DFT results

Formula; Space group; System; Theory; Remark; Ionization potential (IP) [eV]
In2SeS; P-3m1; isolated sheet, 1 layer; revPBE+D3(BJ); doubtful; 6.0